Calculated properties

* DyLuCu₂O₄ in P-3m1, no. 164, (10-10) face: band alignment (HSE06, as a correction to r²SCAN+rVV10) (remark: 4f levels left out) limiting barrier from GaAs by HSE06 0.48 eV, barrier for holes from GaAs by HSE06 at the most stable face 0.48 eV, barrier for electrons from GaAs by HSE06 at the most stable face 2.00 eV
* PbSe in Cmcm, (010) surface: band alignment (HSE06, as a correction to r²SCAN+rVV10) (remark: the crystal distorts in a learned potential) limiting barrier from GaAs by HSE06 -0.68 eV, barrier for holes from GaAs by HSE06 at the most stable face -0.68 eV, barrier for electrons from GaAs by HSE06 at the most stable face 0.42 eV